{"compound": "CoPtNi3Cu2Al7", "space_group": "Amm2, #38", "method": "r2SCAN meta-GGA", "remark": "doubtful: it includes the strain energy of another functional's geometry", "ΔE_mix vs. Amm2 Co2Ni3Cu2Al7 and Amm2 Pt2Ni3Cu2Al7 [meV per atom]": -1.055}